orthorhombic ZrCr₂CP (space group #63) by r²SCAN => paramagnetic Curie temperature θ_p -112 K
monoclinic La₃Au₂ (space group #12) by r²SCAN => V_zz at the Au nucleus 29.4 ×10²¹ V/m², asymmetry parameter of the electric field gradient at Au 0.50, modulus of the gold nuclear quadrupole coupling e²Qq/h 389 MHz, highest ν_NQR(Au) 203 MHz